{"formula": "mixed-valence perovskite CsAuI3", "xc": "r2SCAN", "formation energy [eV/atom]": -0.8}
{"formula": "cristobalite-like boron phosphate", "xc": "PBE0", "formation energy [eV/atom]": -2.4}